Computed values

Crystal & Symmetry & Functional & Mixing energy relative to MoPd₆Zn and MoNi₆Zn in the P4/mmm structure [meV/atom] \\
\hline
MoNi₄Pd₂Zn & P4̄m2, No. 115 & PET-OMat-S (machine-learned potential) & 38.34 \\